* W4Al4BiSb3 [Imm2, orthorhombic]: PBE enthalpy of formation 0.2 eV atom⁻¹
* Lu2TaNbO8 [P2, monoclinic]: rSCAN (remark: doubtful: it includes the strain energy of another functional's geometry) enthalpy of formation -3.5 eV atom⁻¹
* Zr3Ta4C7 [C2/m, monoclinic]: rev-vdW-DF2 (remark: doubtful: it includes the strain energy of another functional's geometry) enthalpy of formation -0.9 eV atom⁻¹
* HfNF [Pmn21, orthorhombic]: PBEsol (remark: doubtful: it includes the strain energy of another functional's geometry) enthalpy of formation -2.5 eV atom⁻¹
* Y2InCu3O6 [C2/m, monoclinic]: SevenNet-0+D3(BJ) (machine-learned potential) enthalpy of formation -2.0 eV atom⁻¹
* Fe2CoNi [P4/mmm]: PBE enthalpy of formation 0.0 eV atom⁻¹
* Mg2GeSiO6 [Cc]: LDA (remark: doubtful: it includes the strain energy of another functional's geometry) enthalpy of formation -2.8 eV atom⁻¹
* GaS [R-3m, rhombohedral], 2D sheet, 1 ML: PET-MAD-S 1.6+D3(BJ) (machine-learned potential) enthalpy of formation -0.8 eV atom⁻¹
* HfGeSi2O8 [Pmmm, orthorhombic]: PBEsol (remark: doubtful: it includes the strain energy of another functional's geometry) enthalpy of formation -2.5 eV atom⁻¹
* RuCoAl2 [Fm-3m]: PBEsol enthalpy of formation -0.6 eV atom⁻¹
* SnSi3Ge4 [P-43m, cubic]: PBE enthalpy of formation 0.1 eV atom⁻¹
* Tl6Al2Ga4S3Se9 [Cm]: MACE-MPA-0 (machine-learned potential) (remark: doubtful: it includes the strain energy of another functional's geometry) enthalpy of formation -0.3 eV atom⁻¹
* MgPb7S8 [P2/m, monoclinic]: r2SCAN (remark: doubtful: it includes the strain energy of another functional's geometry) enthalpy of formation -0.8 eV atom⁻¹
* TiNbSiGe [Pmmn, orthorhombic]: PW91 (remark: doubtful: it includes the strain energy of another functional's geometry) enthalpy of formation -0.4 eV atom⁻¹
* Sb2Te3 [R-3m, rhombohedral], 2D sheet, 1 ML: PBEsol+D3(BJ) (remark: doubtful: it includes the strain energy of another functional's geometry) enthalpy of formation 0.0 eV atom⁻¹
* Y3BiO4Se2 [Amm2, orthorhombic]: MACE-MPA-0 (machine-learned potential) enthalpy of formation -2.6 eV atom⁻¹